Computed values

Compound & Symmetry & Case & Theory & Remark & Net spin moment of the cell [μB] & Largest spin moment on one atom [μB] \\
\hline
GaAl2B3N6 & Cm & neutral B vacancy (site 2 of 3), 36-atom cell & r2SCAN+D4 & doubtful: the moment doesn't fit the electron count, so bands are partly filled on this k-mesh & 2.313 & 0.650 \\
AgCuS & Cmcm & Ni substituting for Cu, 1 in 8 & GGA-PBE & doubtful & 0.311 & 0.173 \\
Hg4S7SeZn4 & No. 156 & point defect Bi_{S} (site 4 of 7), 4.76% Bi & GGA-PBE & doubtful: the moment doesn't fit the electron count, so bands are partly filled on this k-mesh & 0.778 & 0.113 \\
Cd5S2SeTe2 & Cm & neutral Li interstitial, 30-atom cell & r2SCAN meta-GGA & doubtful: the moment doesn't fit the electron count, so bands are partly filled on this k-mesh & 0.555 & 0.029 \\
H2CdO2 & P-3m1 & Ag substituting for Cd, 25% Ag & r2SCAN+rVV10 & - & 1 & 0.488 \\
W3MoS8 & P-6m2 & Ta substituting for W (site 1 of 2), 11.1% Ta & DFT-LDA & doubtful & 0.090 & 0.016 \\
C3GeO8 & No. 5 & point defect Al_{C} (site 2 of 2), 1 in 6 & DFT-LDA & - & 1 & 0.302 \\
ordered Ga0.25Al0.75N & No. 215 & point defect S_{N}, 1 in 16 & GGA-PBE & doubtful & 0.000 & 0.000 \\
GeBiSbSe4 & - & Mg substituting for Sb in a sheet, 1 in 4 & DFT-LDA & doubtful & 0.258 & 0.020 \\
Cd3SSe2 & No. 119 & neutral point defect Vac_{Cd} (next to 4 Se), 30-atom cell & GGA-PBE & doubtful: the moment doesn't fit the electron count, so bands are partly filled on this k-mesh & 1.25 & 0.226 \\
Mo2SSe2Te & No. 156 & neutral point defect Vac_{Mo} (next to 3 Se and 3 Te), under +1.6% of biaxial strain in the (0001) plane, 24-atom cell & DFT-LDA & doubtful: the moment doesn't fit the electron count, so bands are partly filled on this k-mesh & 0.723 & 0.062 \\
Bi2S3Sb2Te3 & No. 8 & point defect Sn_{Bi} (next to 6 S), 1 in 6 & r2SCAN0 & doubtful & 0.000 & 0.000 \\
Ga2AlAs3 & Cm & neutral Al vacancy, 30-atom cell & GGA-PBEsol & - & 0.977 & 0.111 \\
Hf2O8SnZr & No. 47 & neutral point defect Vac_{O} (next to 2 Hf and 1 Zr), 24-atom cell & r2SCAN+rVV10 & - & 0.074 & 0.009 \\
GeLi2O3 & No. 36 & point defect Al_{Ge}, 1 in 6 & r2SCAN+rVV10 & - & 1 & 0.367 \\
Bi2Se3 & - & point defect Sb_{Se} (3-fold site) in a sheet, 4.76% Sb & WC & doubtful & 0.003 & 0.001 \\